DFT results

[r2SCAN+rVV10] pristine In0.5Ga0.5As(110), F atom (bonded to As of the surface) of reacted XeF2 (split into Xe (with no bond to the surface), F (on Ga) and F (on As)), adsorbed at an areal density of 0.69/nm² (remark: the alloy is an ordered stand-in; other products may be lower): F(adsorbate)-As(surface) bond distance = 1.78 angstrom, height along the surface normal, measured from the adsorbate-free slab's topmost heavy atom = 0.7 angstrom